Simulation summary

TM gives Si7Ge (Cm) (remark: doubtful: it includes the strain energy of another functional's geometry) a ΔE_mix vs. P63/mmc Si and P63/mmc Ge of 4.626 meV atom⁻¹.